First-principles data

crystal; symmetry; case; functional; cell volume per atom [Å3/atom]
Fe7Pt8Ni; No. 65; under 4 GPa pressure; EAM (force field); 12.6